Computed values

Crystal	Space group	Case	Method	Remark	Result
amorphous indium-zinc oxide (2:1 In:Zn)	-	O atom (bonded to 3 In and 1 Zn; 2.82 Å from the defect) at interstitial H (charge -1; as H on metal; nearest metals In at 1.8 Å, In at 1.8 Å, In at 3.2 Å, In at 3.5 Å and In at 3.6 Å)	LAK on r2SCAN geometries	such values missed their lab check; a learned potential made the glass; usually not the lowest form at this charge; includes a lasting rearrangement of the glass	C_Q (e²qQ/h) of ¹⁷O -1.98 MHz
F grain-boundary diffusion in fcc Ir along the Σ5 (210)[001] symmetric tilt boundary	-	-	DFT-r2SCAN	this method missed its lab check	energy difference between substitutional F and the most stable state of F there 0.00 eV; ΔE(F_Ir–V_Ir) vs. the lowest-energy F configuration there 0.45 eV; energy of the F interstitial relative to the lowest-energy F configuration there 0.23 eV
a-InGaZnO (In:Ga:Zn = 3:2:1)	-	O atom (bonded to 3 In; 3.78 Å from the defect) at an O vacancy holding two H (charge +2; as one H on metal and a hydroxyl; the missing O was bonded to 2 In, 1 Ga and 1 Zn; nearest metals Zn at 1.8 Å, Ga at 1.9 Å, In at 2.8 Å, In at 2.8 Å and In at 3.2 Å)	HSE06 on r2SCAN geometries	such values missed their lab check; a learned potential made the glass	C_Q (e²qQ/h) of ¹⁷O 5.23 MHz
pristine Co(0001)	-	C atom (bonded to O and Ru, and to 3 Co of the surface; one of 2 alike) of intact adsorbed tricarbonyl(1,3-cyclohexadiene)ruthenium, θ = 1.19 nm⁻²	PBEsol ΔSCF on r2SCAN+rVV10 geometries	its lab check passed, but had no case like this	C 1s binding energy (referenced to the Fermi level, calibrated to one measured line) 285.45 eV
clean (001)-oriented monoclinic HfO₂ surface	-	surface Hf atom (bonded to 6 O, and to O of the adsorbate; 1.1 Å below the adsorbate-free surface's top heavy atom) beside reacted HCOOH (split into CHO2 (on Hf) and H (on O)), θ = 0.95 nm⁻²	HSE06 ΔSCF on r2SCAN+rVV10 geometries	its lab check passed, but had no case like this; the surface is metastable, as it has a lower form; its calibration, in a metal, may not carry over; other products may be lower; less sure for a transition metal in a compound	Hf 4f7/2 binding energy (referenced to the vacuum level of the adsorbate-free surface, calibrated to one measured line) 22.41 eV
trisilylamine adsorbed on bare β-Si3N4(0001)	-	not dissociated, surface concentration 0.67E14 cm-2	RPBE-D3//r2SCAN+rVV10	not checked against measurements; the surface is metastable, as it has a lower form; at best metastable, as a reacted form is lower in r2SCAN+rVV10	adsorbate binding energy E_b (more negative = stronger binding) -2.30 eV
MoP	P6̄m2, hexagonal	freestanding 0.65-nm-thick (112̄0)-oriented thin film, 4-atomic-layer slab, ordered F adsorption on the top side at a coverage of 5.6 × 10¹⁴ atoms/cm²	RPBE on rescaled r2SCAN geometries	-	electronic density of states D(E_F) per atom of the conducting material 0.670 states/(eV atom)
N on Si's site near the interface of pseudomorphic Si0.75Ge0.25 on Si(001)	-	2.4 Å into the Si0.75Ge0.25 from interface 1, at a site bonded to 4 Si	DFT-HSE06	one site in one model; this method missed its lab check	isotropic part of the 29Si hyperfine tensor at the atom with the largest spin, charge state 0 -250.7 MHz
a single W adatom on Mo(110) with Ge in a quarter of its top layer	-	-	transition-state theory on RPBE with r2SCAN+rVV10's prefactor	not checked against measurements; the added element's arrangement is assumed	Γ_hop per path in the easiest direction at 25 °C 2.4e-05 s⁻¹; Γ_hop per path in the easiest direction at 100 °C 0.061 s⁻¹; Γ_hop per path in the easiest direction at 250 °C 460 s⁻¹; Γ_hop per path in the easiest direction at 400 °C 64000 s⁻¹
ZrN	Fm3̄m, cubic	Ar bound to the N vacancy, Ar coordination: 6 Zr + 12 N	RPBE on rescaled r2SCAN geometries	not checked against measurements; the small cell strains the interstitial, raising its energy	interstitial Ar–vacancy binding energy without zero-point correction (positive = attractive) 4.11 eV; energy released when the vacancy captures an interstitial Ar atom (positive if exothermic, with r²SCAN zero-point correction) 4.12 eV
α-cristobalite SiO2(101) with 2.4 OSiMe3 and 2.4 OH per nm²	-	C atom (in a molecule with no bond to the surface; bonded to 3 H and N; one of 8 alike) of intact adsorbed Zr(NMe2)4, coverage 0.61 per nm²	PBEsol ΔSCF on r2SCAN+rVV10 geometries	not checked against measurements; one of several forms of this termination	shift in C 1s binding energy from C bonded to 3 H and N in gas-phase Zr(NMe2)4 (mean over 8 atoms) -0.82 eV
ordered Hf₀.₅Zr₀.₅O₂	Pc, monoclinic	interstitial H atom complexed with Mg at the Hf position (Hᵢ–Mg_Hf), total magnetic moment 1 μB for q = 0 and 0 μB for q = -1, metastable configuration at q = -1	DFT-r2SCAN	one charge is never the lowest (negative U); the host also self-traps holes; such energies were too low in their lab check	vertical absorption energy for exciting a valence band electron to the defect at charge 0 1.48 eV
rutile GeO2	P42/mnm	As on Ge's site next to Sb on Ge's site, charge 0, atom: O with 1 Ge at 1.83 Å, 1 Sb at 1.91 Å and 1 As at 2.14 Å, 1.9 Å from the defect	HSE06 ΔSCF on r2SCAN geometries	such values missed their lab check	O 1s core-level shift relative to the perfect crystal -0.71 eV
intermediate in the gas-phase ligand-exchange reaction WO₂Cl₂ + AlH(CH₃)₂ → WH(O)₂Cl + Al(CH₃)₂Cl	-	spin singlet, original and newly formed bonds coexisting	ωB97X-D3(BJ)	-	tungsten–chlorine distance for the bond that the reaction cleaves 2.51 Å; MBO of the W–Cl bond that breaks in the reaction 0.52; aluminum–hydrogen distance for the bond that the reaction cleaves 1.74 Å; MBO of the Al–H bond that breaks in the reaction 0.39; W–H distance (bond formed in the reaction) 1.81 Å; Mayer bond order for the tungsten–hydrogen bond established in the course of the reaction 0.51
GaAs	-	Te at the As position complexed with an As-on-Ga antisite defect (Te_As–As_Ga), charge 0, spin 1/2, about C3v symmetry, nucleus: As with 3 As at 2.51 Å, part of the defect and with the most spin	PBEsol on HSE06 geometries	the isotropic part lacks core polarization; in a test radical the isotropic part was over 25% off the all-electron value	A_iso(⁷⁵As) 702 MHz; ⁷⁵As anisotropic HFCC (A∥ − A_iso)/2 99.3 MHz
3R-MoS₂	-	K at the Mo position (K_Mo), optimal growth conditions for doping, K at -2.29 eV and Mo at -2.79 eV on a chemical-potential scale where the pure elements are 0	r2SCAN+rVV10 with HSE06 band edges	an unsure finite-size correction; not checked against measurements	formation energy (charge -3, Fermi level at VBM) 9.51 eV; formation energy (charge -4, Fermi level at VBM) 11.26 eV
gaseous InMe2(OPh)	-	name: dimethyl(phenoxo)indium	G0W0@ωB97X-D3(BJ)//ωB97X-D3(BJ)	not checked against measurements	BE of occupied level 20 (levels counted from the highest, degeneracies grouped) 24.5 eV; BE of occupied level 21 (levels counted from the highest, degeneracies grouped) 25.7 eV; BE of occupied level 22 (levels counted from the highest, degeneracies grouped) 30.1 eV
bixbyite In₂O₃	Ia3̄, cubic	Tc at the In position (Tc_In), charge +3, spin 1/2, on the In site with 6 O at a mean 2.19 Å, about C2 symmetry, nucleus: In with 5 O at 2.08 to 2.20 Å, 3.48 Å from the atom with the most spin, mean of 2 alike	PBEsol on HSE06 geometries	the sign means little, as η is near 1	e²Qq/h of ¹¹⁵In 79.1 MHz
polar Pca2₁ phase of ZrO₂ with 6.25 cat.% Sc and Cl on 3.12% of anion sites	-	fully relaxed Zr₃₀Sc₂O₆₂Cl₂ supercell, one special quasi-random structure	r2SCAN+rVV10	-	mass density 5.869 g cm⁻³; ω_eff of the polar phonons 296 cm⁻¹
Zn-Ti co-doped wurtzite AlN with 8.33% Zn and 8.33% Ti on the cation sites	-	biaxially strained (-2%) (0001) film, single Al₄₀Zn₄Ti₄N₄₈ SQS, coherent polarization reversal through the layered hexagonal phase	DFT-PBEsol	not checked against measurements	ΔE_sw (switching barrier) 470.7 meV per formula unit; E_reversed − E_initial (dopants fixed in place) 3.8 meV per formula unit; c-axis spontaneous polarization, half the polarization change on switching 140.0 μC/cm²
beta-Ga2O3	C2/m	As on Ga's site, charge +1, spin 1/2, on the Ga site with 4 O at a mean 1.84 Å, about Cs symmetry, nucleus: Ga with 4 O at 1.83 to 1.86 Å, 5.89 Å from the atom with the most spin	r2SCAN on HSE06 geometries	this charge is never the stable one; the isotropic part lacks core polarization; in a test radical the isotropic part was over 25% off the all-electron value	gallium-69 contact hyperfine constant 29.2 MHz; ⁶⁹Ga anisotropic hyperfine parameter b (A∥ = a + 2b) 1.41 MHz
bilayer with ZrS₂ below and HfSSe above, AbC BaC stacking, HfSSe layered Se-Hf-S from the bottom	-	site order bottom to top, uppercase = anion, coherently strained layers	DFT (LDA)	not checked against measurements	stacking energy with respect to AbC AcB 8.12 meV per unit cell; interlayer distance between facing atomic planes 2.924 Å; electrostatic potential jump from the vacuum below to the vacuum above -21.7 mV; ω_shear (rigid layers) 13.8 cm⁻¹; layer-breathing mode (LBM) frequency for rigid layers 35.9 cm⁻¹
amorphous Ga-Zn oxide (Ga:Zn = 1:1)	-	Zn atom (neighbours O at 1.92, 2.11 and 2.14 Å; H at 1.57 Å; nearest metal Ga at 2.85 Å; 1.57 Å from the defect) at an O vacancy holding one H (charge -1; as H on metal; the missing O was bonded to 1 Ga and 2 Zn; nearest metals Zn at 1.5 Å, Zn at 2.1 Å, Ga at 2.7 Å, Ga at 2.9 Å and Ga at 3.4 Å)	HSE06 ΔSCF on r2SCAN geometries	not checked against measurements; a learned potential made the glass; metals trap two of the electrons; without the cell's charged background, about 0.2 eV higher per unit of positive charge	Zn 2p BE shift vs. mean Zn BE of the defect-free film 0.28 eV
SiGe (F-43m) with Zn on 6.25% of the Ge sites (1.5×10²¹ cm⁻³)	-	ordered alloy, periodic array of neutral dopants, at the undoped r2SCAN lattice, no spin-orbit coupling	HSE06 on r2SCAN geometries	this method missed its lab check	theoretical doping-induced band gap change between the host-like band edges -0.273 eV
C replacing one Si atom near the interface of the HfO₂/Si(001) stack after H addition	-	interface 1 (HfO₂ on the upper Si(001) face), 3.2 Å into the Si	DFT-HSE06	one site in one model; the passivant doesn't stay bonded at the defect; its depth differs with its charge; this method missed its lab check	ε(+1/-1) − E_VBM, Si 1.10 eV
MoSi₂	I4/mmm, tetragonal	freestanding 1.19-nm-thick (101)-oriented thin film, 12 atomic layers thick, terminated on each side by Si 0.99 Å above the next Mo plane before relaxation, ordered top-side N adsorption at 7.4×10¹⁴ atoms/cm², [010] transport at 300 K	PBEsol on rescaled r2SCAN geometries	not checked against measurements; partly reconstructed from the ideal cut	ballistic electrical conductance per unit transverse length 5.46 G₀/nm; ballistic conductance per unit cross-sectional area 0.357 ×10¹⁵ S/m²; per-area ballistic conductance ratio (G/A)/(G/A)_bulk 3.04; σ/σ_bulk in the constant relaxation time approximation with τ = τ_bulk 1.44; ballistic conductance relative to the clean film along the same crystal direction 0.720
amorphous gallium-zinc oxide (5:1 Ga:Zn)	-	Ga atom (neighbours O at 1.83, 1.84, 1.86 and 1.87 Å; nearest metal Ga at 2.88 Å; 2.1 Å from the defect) at an O vacancy (charge +2; the missing O was bonded to 4 Ga; nearest metals Ga at 2.0 Å, Ga at 2.1 Å, Ga at 2.3 Å, Ga at 2.4 Å and Ga at 3.6 Å)	DFT-r2SCAN	not checked against measurements; a learned potential made the glass; without the cell's charged background, about 0.2 eV higher per unit of positive charge; with the core hole its sign may differ	Ga 1s binding energy shift in the initial-state approximation, relative to the Ga mean in the pristine film 0.61 eV; defect-induced initial-state shift in the Ga 1s binding energy of the same atom 0.63 eV
rutile TiO₂	-	Pd at the Ti position (Pd_Ti), μ_tot(q = +2) = 2 μB, μ_tot(q = +1) = 1 μB	DD-r2SCAN	the same atoms are lower as another defect; depends on the cell's size; the host itself traps this carrier about as well	(2+/+) thermodynamic transition level above the valence band edge 0.44 eV; (2+/+) thermodynamic transition level below the conduction band edge 3.04 eV
CH3CHNCH3 adsorbed on Al-terminated NiAl(100)	-	-	optB88-vdW//rev-vdW-DF2	the same calculation in rev-vdW-DF2 missed its lab check on binding energies	Gibbs free energy change on adsorption (harmonic) at 200 °C and 10 Pa -1.16 eV; Gibbs free energy change on adsorption (harmonic) at 300 °C and 10 Pa -0.87 eV; Gibbs free energy change on adsorption (harmonic) at 400 °C and 10 Pa -0.59 eV
cubic Y₂O₃	Ia3̄, cubic	Sb at the Y position (Sb_Y), charge +1, spin 1/2, on the Y site with 6 O at a mean 2.28 Å, about C3 symmetry, nucleus: Y with 6 O at 2.24 to 2.33 Å, 4.01 Å from the atom with the most spin, mean of 3 alike	DD-PBE0 on HSE06 geometries	this charge is never the stable one; the isotropic part lacks core polarization	⁸⁹Y isotropic hyperfine coupling constant -2.23 MHz; anisotropic ⁸⁹Y hyperfine parameter b (A∥ = a + 2b) -0.31 MHz
transition state of the gas-phase protolysis Ti(N(CH3)2)2Cl2 + HI → Ti(N(CH3)2)Cl2I + HN(CH3)2	-	singlet pathway	ωB97X-D3(BJ)	-	H···N separation in the nascent bond 1.54 Å; forming-bond H-N Mayer BO 0.17
Si(100)-(2×1), with one H on each dimer atom	-	Zr atom (in C9H17N2Zr; bonded to 2 N and 5 C, and to Si of the surface) of the adsorbed product of the step Si-H* + ZrCp(NMe2)3 → Si-Zr(C5H5)(NMe2)2* + HNMe2, coverage 0.85 per nm²	r2SCAN ΔSCF on r2SCAN+rVV10 geometries	not checked against measurements; the product may have lower forms; less sure for a transition metal in a compound	Zr 3d5/2 core-level binding-energy shift relative to Zr bonded to 3 N and 5 C in gaseous ZrCp(NMe2)3 -0.21 eV; initial-state part of the Zr 3d5/2 shift (relative to Zr bonded to 3 N and 5 C in gaseous ZrCp(NMe2)3) 1.23 eV; final-state (screening) part of the Zr 3d5/2 shift (relative to Zr bonded to 3 N and 5 C in gaseous ZrCp(NMe2)3) -1.44 eV